{"compound": "gallium nitride (GaN)", "system": "complex of a scandium-for-gallium substitution and an oxygen-for-nitrogen substitution, most stable configuration of each charge state", "method": "DD-r2SCAN", "remark": "not checked against measurements", "relaxation volume (charge +1, Fermi level at the valence band top) [Å³]": 5.7, "relaxation volume (charge +1, Fermi level at the conduction band bottom) [Å³]": 11.8, "slope of the formation energy with tensile biaxial strain in the (001) plane (charge +1, Fermi level at the valence band top) [meV/%]": -184, "slope of the formation energy with tensile strain under uniaxial stress along [100] (charge +1, Fermi level at the valence band top, minimum over orientations) [meV/%]": -68, "slope of the formation energy with tensile strain under uniaxial stress along [100] (charge +1, Fermi level at the valence band top, maximum over orientations) [meV/%]": -50}